DFT results

formula; case; method; ground-state q_Bader(Ge) [e]; Bader charge difference Δq of Ge (defective minus pristine crystal) [e]
Ge-I; F(i), at the measured lattice, charge -1, atom: Ge with 4 Ge at 2.45 to 2.47 Å, 4.8 Å from the defect; r2SCAN; -0.04; -0.04